amorphous In-Zn-O with In:Zn = 1:3, Zn atom (neighbours O at 1.96, 2.07 and 2.09 Å; H at 1.67 Å; nearest metal Zn at 2.84 Å; 1.67 Å from the defect) at an O vacancy holding one H (charge -1; as H on metal; the missing O was bonded to 3 In and 1 Zn; nearest metals In at 1.6 Å, In at 2.0 Å, Zn at 2.3 Å, In at 2.7 Å and In at 3.6 Å) by r²SCAN (remark: not checked against measurements; a learned potential made the glass; it may ionize in a larger cell; metals trap two of the electrons, and in HSE06 such forms are almost never as stable as charge +1; without the cell's charged background, about 0.2 eV higher per unit of positive charge; with the core hole its sign may differ) => Zn 1s BE shift (initial state only) vs. mean Zn BE of the defect-free film 0.25 eV, defect-induced initial-state shift in the Zn 1s binding energy of the same atom 0.05 eV
alpha-Al2O3 (R-3c, #167), O-Ge pair (O_i–Ge_Al), most stable geometry for each charge state by HSE (remark: not checked against measurements) => formation energy relative to the unstrained crystal at -1.5% hydrostatic volume strain, charge -1, Fermi energy at the valence band edge 251 meV, formation energy relative to the unstrained crystal at +1.5% hydrostatic volume strain, charge -1, Fermi energy at the valence band edge -245 meV, change in defect formation energy at -2% biaxial strain in the (001) plane for charge state -1, with the Fermi level at the VBM 547 meV, change in defect formation energy at +2% biaxial strain in the (001) plane for charge state -1, with the Fermi level at the VBM -818 meV, change in defect formation energy at -1% strain under uniaxial stress along [100] for charge state -1, most favorable orientation, Fermi level at the VBM 79 meV, change in defect formation energy at +1% strain under uniaxial stress along [100] for charge state -1, most favorable orientation, Fermi level at the VBM -159 meV
C at an interstitial site near the interface between (11-20)-oriented 4H-SiC and its SiO2 overlayer, d = 0.7 Å into a-SiO2 (interface 2), coordination 1 C + 1 O for charge +2 and 1 O + 2 Si for charge -2 by HSE (remark: one site in one model; a metastable level; includes a wider rearrangement of the stack; this method missed its lab check; includes rebonding) => vertical (+2 → +1) level relative to the valence band maximum of 4H-SiC 2.96 eV, Franck-Condon shift in the final state of the +2 → +1 charge transition 1.24 eV, mass-weighted displacement ΔQ between charge states +2 and +1 5.4 amu^½ Å
gas-phase dissociation YH(NMe2)2 → YH(NMe2) + NMe2 by CCSD(T)//ωB97X-D3(BJ) (remark: not checked against measurements) => bond dissociation energy (BDE) at 0 K 3.78 eV
wurtzite AlN (P63mc), Li on Al's site next to interstitial H, charge 0, spin 1/2, about Cs symmetry, nucleus: H with 1 N at 1.01 Å and 1 Li at 1.83 Å, part of the defect, 2.77 Å from the atom with the most spin by r2SCAN on HSE06 geometries => isotropic ¹H HFCC a_iso 1.03 MHz, ¹H dipolar hyperfine coupling T (A∥ = a_iso + 2T) 3.06 MHz, spin density integrated over the atom's Voronoi cell 0.003 electrons
Co/Si-terminated CoSi2(110) with adsorbed cyclo-C(CH2CH3)(SiH2)CHCHCHCH by rev-vdW-DF2 => shortest Si-Co distance (adsorbate Si, surface Co) 2.29 angstrom, shortest Si_ads–Si_surf distance 2.36 angstrom, shortest H-Co distance (adsorbate H, surface Co) 1.58 angstrom, shortest C-Si distance (adsorbate C, surface Si) 1.94 angstrom, longest C–C bond in the adsorbed species 1.57 angstrom, C-Si bond length of the adsorbed species 1.92 angstrom
Ta in bcc W at the Σ = 3 symmetric tilt boundary, GB plane (111), rotation axis [1-10], solute on the W site 2.9 Å away from the interface plane, boundary area of 0.70 nm² per solute atom by r²SCAN (remark: this method missed its lab check) => E_seg relative to a substitutional site in bulk W (negative if bound) 0.07 eV
interstitial O near a-SiO2 on a-InGaZnO4, model 2, z = 1.1 Å into a-SiO2 (z = 0 at interface 2), bonding neighbors: q = +1, 1 In + 1 O, and q = -2, 3 In by HSE (remark: one site in one model; the defect moves or rebonds away from this site) => net spin magnetic moment in charge state 0 0.00 μB, nearest-neighbour distance of the O atom (O–Zn), q = 0 1.894 angstrom, intrinsic atomic orbital (IAO) partial charge of O in charge state 0 -0.97 e
hydroxylated anatase TiO2(001), with 4.7 terminal OH per nm², C atom (in C9H21O6Ti; bonded to 2 O and 2 C) of the adsorbed product of the step O-Ti(OiPr)3* + O3 → O-Ti(OiPr)2(OCMe2-OOOH)* (earlier: Ti(OiPr)4 binds at O-H and loses OiPr as iPrOH), coverage 0.78 per nm² by PBEsol ΔSCF on r2SCAN+rVV10 geometries (remark: not checked against measurements; the real surface's full reconstruction is left out; the product may have lower forms) => core-level C 1s binding-energy shift (relative to C bonded to H, O and 2 C in gaseous Ti(OiPr)4) 1.37 eV
a-In–Ga–Zn–O with cation ratio In:Ga:Zn = 4:2:3, O atom (neighbours Ga at 1.82 Å (which has 4 O), Ga at 1.96 Å (5 O), In at 2.09 Å (5 O)), quenched sample no. 5, free of defects, convolved with a 1 eV broadening function, energies calibrated on the observed peak of ZnO by r2SCAN with a full core hole (remark: such values missed their lab check; a learned potential made the glass) => oxygen K-edge photoabsorption onset (defined by σ reaching 0.25 Mb) 532.18 eV, O K-edge absorption centroid position in the 528–548 eV window 538.47 eV, energy of the 1st of 2 peaks in the oxygen K-edge X-ray absorption spectrum 534.8 eV, O K-edge NEXAFS peak energy (2nd peak out of 2) 538.6 eV
diffusion of the interstitial C along the Σ5 (310)[001] symmetric tilt grain boundary in fluorite NiSi2 by r²SCAN (remark: not checked against measurements) => migration energy along [001] 1.88 eV, migration energy along [1-30] 2.01 eV, lowest activation energy for migration along the boundary minus that in the bulk 1.32 eV, migration barrier in the easiest direction minus the bulk's, plus the segregation energy -1.01 eV
TiSi2 (Fddd), P on Si's site near Si on Ti's site, with a the shortest axis and c the longest by LAK + defect scattering theory (remark: not checked against measurements; another form has nearly the same energy) => average residual resistivity per at.% over crystal directions, dilute limit 25.0 μΩ cm per at.%